Calculated properties

amorphous In-Ga-Zn-O (In:Ga:Zn = 1:1:4), Zn atom (bonded to 4 O; 3.89 Å from the defect) (the higher in coupling of 2 such) at an O vacancy holding one H (charge -1; as H on metal; the missing O was bonded to 1 In and 3 Zn; nearest metals Ga at 1.5 Å, In at 1.8 Å, Zn at 2.5 Å, Zn at 2.6 Å and Zn at 3.3 Å) by DFT (r2SCAN) (remark: such values missed their lab check; a learned potential made the glass; metals trap two of the electrons, and in HSE06 such forms are almost never as stable as charge +1) => ⁶⁷Zn quadrupolar coupling constant C_Q -21.5 MHz, quadrupolar asymmetry 0.66